Q: What does RPBE on rescaled r2SCAN geometries (VASP) give for substitutional Sc solute on the Au site at a coherent (111) twin boundary in cubic Au [#225] (remark: not checked against measurements)?
A: The E_seg at the site nearest the fault plane, negative for binding is 0.020 eV and the ΔE_seg (most favorable site near the fault, negative = segregation favored) is -0.008 eV.

Q: What does DD-r2SCAN give for Zn-site Mn in zinc-blende ZnTe (most stable configuration of each charge state) (remark: not checked against measurements)?
A: The elastic dipole P at charge 0, with Pij = P δij (positive for expansion of the host) is 2.3 eV.